Calculated properties

Compound	Space group	Case	Theory	Remark	Result
a free-standing (100) film of 6 cation layers cut from monoclinic (P21/c) HfO2	-	with 3 H2O taken up on each face per 27 Å² cell	PBEsol on r²SCAN+rVV10 geometries	not checked against measurements	formation energy relative to monoclinic P21/c bulk and gas-phase H₂O at 0 K -140.7 meV per cation
α-quartz SiO₂	-	defect pair of a F dopant on an O site and a F dopant on an O site, charge 0, C1 symmetry, atom: the defect's F with the longer distance to its nearest Si, with 1 Si as neighbours	r2SCAN	the structure may be metastable in r2SCAN	on-site IFC along the stiffest principal axis (rest of the lattice fixed) 31.9 eV/Å²; second-largest eigenvalue of the single-atom Hessian (all other atoms frozen) 5.87 eV/Å²; minimum principal value of the onsite force-constant tensor Φ_ii (all other atoms clamped) 2.54 eV/Å²
H_i in a-InGaZnO₄	-	charge -1, hydroxyl configuration, O coordinated to Zn at 2.00 Å and In at 2.17 Å, second-nearest O to H at 1.93 Å	r2SCAN	a learned potential made the glass; this method's wavenumbers just missed their lab check	harmonic O–H stretch wavenumber 3522 cm-1; O–H distance 0.976 Å; Bader charge of H 0.60 e
bixbyite In2O3	Ia-3	interstitial S, in the lowest form on its migration path	HSE06	a rival form or path lies close; not checked against measurements	relaxation volume for q = +2, E_F at the VBM 20.5 Å³; relaxation volume for q = +2, E_F at the CBM 32.4 Å³
amorphous MoO₃ with 4.1 OH/nm² (model of the native oxide on Mo)	-	reaction Ru(dmpd)2 → Ru(dmpd)* + dmpd* (Ru(dmpd)2 = bis(2,4-dimethylpentadienyl)ruthenium), 1.46 nm² supercell	HSE06-D3(BJ)//r²SCAN+rVV10	not checked against measurements; one patch of a glass that a learned potential made	adsorbed-product state energy with respect to the isolated reactants (with annealing of the surface) -0.03 eV
*CHCHCHCHCH + *O → *CHCHCHCHC + *OH on Co(0001)	-	-	optB88-vdW//rev-vdW-DF2	the same calculation in rev-vdW-DF2 missed its lab check	activation energy relative to the separately adsorbed reactants 1.11 eV
Al-doped rutile TiO₂ with 2 Al replacing Ti and 1 O vacancy per 8 formula units	-	lowest-energy configuration found, (110) film under -2% biaxial strain, space group Cm, ideal rutile axes with a ≤ b, single domain at 0 K and constant strain	LDA	the same calculation in r2SCAN+rVV10 missed its lab check; undoped rutile TiO2 comes out much too soft	ΔD/(ε_0 ΔE) normal to the film between E = ±1 MV/cm 25.0; out-of-plane induced polarization at 1 MV/cm (stiffer sense) 2.06 μC cm⁻²; energy stored per unit volume at a through-thickness field of 1 MV/cm of the stiffer polarity 1.01 J/cm³
TiN(111), with a full layer of O in the places of the next N, and H on one O in three, carrying the product of O-H* + RuO4 → O* and (RuO4·H)*	-	reaction RuO3(OH)* + H2 → RuHO2(OH)2*, 0.93 nm² supercell	r²SCAN+rVV10	not checked against measurements; a structure isn't fully relaxed; includes a rearrangement of the surface; the adsorbed molecule has a nearly broken bond; the reference surface relaxed to a lower form	barrier height measured from the adsorbed state 1.09 eV
Te-substituted HfO₂ (monoclinic, P21/c) with a Te cation fraction of 12.5%	-	zero external stress, random alloy modelled by one Hf₂₈Te₄O₆₄ SQS	r²SCAN+rVV10	-	mean net Bader charge of Te 2.49 e; mean net Bader charge of Hf 2.73 e; mean net Bader charge of O -1.35 e
clean (0001) facet of Ru	-	bis(ethylcyclopentadienyl)ruthenium adsorbed on a full inhibitor layer of diethyl sulfide (bound by Et2S → C2H5S* + C2H5*; 2.5 per nm²), less one molecule per cell,, 1.57 nm² supercell	transition-state theory on optB88-vdW//r²SCAN+rVV10	not checked against measurements; the inhibitors move aside, over an unknown barrier; with estimated vibrations	molecular desorption activation energy from the local Arrhenius slope at 250 °C 1.12 eV; log10 of the molecular desorption rate constant in s⁻¹ at 150 °C 5.1; log10 of the molecular desorption rate constant in s⁻¹ at 250 °C 7.7; log10 of the molecular desorption rate constant in s⁻¹ at 350 °C 9.4
In-Ga-Zn oxide (amorphous, 2:2:1 metal atomic ratio)	-	O atom (bonded to 1 In and 2 Zn at 1.91 to 2.11 Å), quenched sample no. 3, free of defects	HSE06 on r²SCAN geometries	such values missed their lab check; a learned potential made the glass	¹⁷O quadrupole coupling C_Q (eQV_zz/h) 5.10 MHz
beta-Si₃N₄	-	N interstitial, μ_tot(q = -1) = 0 μB, μ_tot(q = -2) = 1 μB, q = -1 in a metastable atomic configuration	r2SCAN	one charge is never the lowest (negative U); such barriers missed their lab check, and real ones can be far lower	ΔE_b for electron capture, q = -1 (classical, from potential energy curves along the configuration coordinate) 0.15 eV; classical hole capture barrier at charge -2 from the configuration coordinate diagram 0.80 eV